At the PBEsol+U level, Cd2Se3Zn in #156 (uniaxial ε_[0001] = -3%, ε⊥ = 0) shows a strain energy of 7.250 meV atom⁻¹ and a uniaxial tensile stress (negative in compression) of -2.959 GPa. At the DFT (r2SCAN) level, KNaTe in #216 shows a calculated direct gap Eg,dir of 2.561 eV. At the r²SCAN+D3(BJ)-ATM level, LaPd2Ga in P63/mmc (on the lattice of ScPd2Ga) shows a DOS within ~0.2 eV of EF of 0.422 states/eV per atom. According to DFT (r2SCAN), B3InSb4 in #8 has a formation enthalpy of 0.40 eV/atom. According to DFT (PBEsol), MgTe in F-43m has a static dielectric constant ε0 of 7.9. In the lab, MgTe (β, wurtzite, P63mc) shows a static permittivity of 6.1. According to DFT (PBEsol), Cu8Ru in #139 (under 9 GPa pressure) has a lowest zone-centre optic mode frequency (negative when imaginary) of 155.1 cm-1. According to MACE-MPA-0 (machine-learned potential), Cu3Ir2Pt in #187 has a lowest zone-centre optic mode frequency (negative when imaginary) of 42.35 cm-1. According to optB88-vdW, CaMg2S3 in #164 has a harmonic mean of the directional hole effective masses of 0.537 m0. At the PET-OMat-S (machine-learned potential) level, S2SeSiY4 in #10 shows a formation enthalpy of -1.71 eV/atom. At the DFT (PBEsol) level, CsCl-type MnPd (under biaxial strain of +1% in the (110) plane) (remark: not the ground state; doubtful) shows an avg. Fermi velocity vF of 4.933 10⁵ m/s. At the rev-vdW-DF2 level, silicon(IV) bromide (SiBr4) in #121 shows a lowest zone-centre optic mode frequency (negative when imaginary) of 40.64 cm-1. According to DFT (PBEsol), SiTiZr in #129 has a DOS within ~0.2 eV of EF of 0.849 states/eV per atom, a modulus of rigidity (Hill average) of 67.50 GPa, a Young's modulus (Voigt–Reuss–Hill average) of 174.8 GPa, an elastic stiffness coefficient c11 of 184.5 GPa, an elastic stiffness coefficient c12 of 137.0 GPa and an elastic stiffness coefficient c13 of 85.48 GPa. According to DFT (PBEsol), Hf2ZrIn3 in Cmmm has a bulk modulus B0 of 107 GPa. According to SCAN, Br6LiRb2Rh in #164 has a calculated direct gap Eg,dir of 1.971 eV. At the vdW-DF-C09 level, Au2CuIn in #123 shows a formation enthalpy of -0.08 eV/atom. At the r²SCAN+rVV10 level, CuInY in #12 shows a volume of 21.1 A^3/atom. At the DFT (r2SCAN) level, ordered TlCd0.5Zn0.5F3 in #123 (under biaxial strain of +1.2% in the (001) plane) shows a strain energy of 1.868 meV atom⁻¹ and an average in-plane normal stress (+ tensile, − compressive) of 1.558 GPa. According to DFT (PBEsol), TiGe in P63/mmc (remark: without LO-TO splitting) has a highest optical phonon frequency at Γ of 320 cm-1. According to LAK, Al2CuNiRu in #107 has a DOS within ~0.2 eV of EF of 0.420 states/eV per atom. At the DFT (r2SCAN) level, AgAsPt in #216 shows a crystal density of 10.89 g/cm^3, an average nearest-neighbor distance of 2.655 angstrom, an a-axis length of 6.132 angstrom and an average Ag-site bond length (4 nearest neighbors) of 2.655 angstrom. At the DFT (r2SCAN) level, CsGaSe2 in #15 (under 1 GPa pressure) shows a static dielectric constant ε0 of 7.5. At the hybrid DFT (HSE06) level, MgSi2YZn in #47 shows a DOS within ~0.4 eV of EF of 0.256 states/eV per atom and a max. Γ phonon freq. (computed cell) of 478.9 cm-1. At the DFT (PBEsol) level, calcium monoaluminate (CaAl2O4) in #11 (under biaxial strain of -1.6% in the (001) plane) shows a strain energy of 6.649 meV atom⁻¹ and an average in-plane normal stress (+ tensile, − compressive) of -6.611 GPa. According to r²SCAN+D3(BJ)-ATM, beryllium peroxide (BeO2) in #205 has a volume of 6.5 A^3/atom. At the DFT (PBEsol) level, Ba2PbSSe3Sn in #6 (+2% uniaxial strain parallel to [001]) shows a calculated Eg of 1.19 eV. At the DFT (r2SCAN) level, ordered PbS0.5Se0.5 in #141 shows a volume of 28.1 A^3/atom. According to DFT (PBEsol), ordered Mg2Si0.5Ge0.5O4 in #216 has an electron band mass of 0.36 m0. According to hybrid DFT (HSE06), Sc3RuPt2 in C2/m has a calculated Eg of 0.00 eV. At the SCAN+rVV10 level, La3YO4F4 in I4mm shows an electron band mass of 1.99 m0. According to r²SCAN-L, BaPtAs in P-6m2 has a formation enthalpy of -1.08 eV/atom. According to MS1, AlB2-type titanium diboride in #191 (-1.5% uniaxial strain parallel to [11-20]) has a DOS within ~0.2 eV of EF of 0.133 states/eV per atom, a strain energy of 4.012 meV atom⁻¹ and a uniaxial tensile stress (negative in compression) of -9.997 GPa. At the r²SCAN+rVV10 level, FPtSr in #166 (remark: doubtful: it includes the strain energy of another functional's geometry) shows a formation enthalpy of -2.44 eV/atom.